[DFT (PBE)] Al1 Ir1 Pt1 in #156: E_form = -0.53 eV atom⁻¹